First-principles data

| Formula | Symmetry | Case | Theory | Remark | Result |
|---|---|---|---|---|---|
| C40 CrSi2 | - | uniaxial [11-20] strain of +4.5%, laterally clamped | MACE-MPA-0 (machine-learned potential) | - | lowest ω_opt(Γ) (< 0 if imaginary) 171.9 cm^-1 |
| CsRb2AgF4 (cesium rubidium silver fluoride) | Imm2 | - | r²SCAN | - | mean bond length at the Rb site for 6-fold coordination 2.904 Å |
| YLuPBiO8 | I-4m2 | - | SevenNet-0+D3(BJ) (machine-learned potential) | - | formation energy from the elements -2.5 eV per atom |
| AgH4MoNS4 | I-4 | - | HSE06+D3 | - | theoretical E_gap 2.1 eV |
| PdB (palladium boride) | P4/nmm | - | r²SCAN | - | mean atomic volume 11 Å³ per atom |
| Hf3VCN3 | Pmmm | in the Hf3TiCN3 lattice | PBEsol+DMFT | - | largest local d moment surviving at long times in the paramagnet 2.314 μ_B; largest instantaneous d-shell moment m_inst 2.630 μ_B |
| BaAu4Sb | F-43m | - | PET-OMat-S (machine-learned potential) | without LO-TO splitting | maximum zone-center phonon frequency (no LO-TO splitting) 146 cm^-1 |
| ordered Ga0.4Sc0.6N | R3m | - | optPBE-vdW | - | theoretical smallest direct gap 2.143 eV |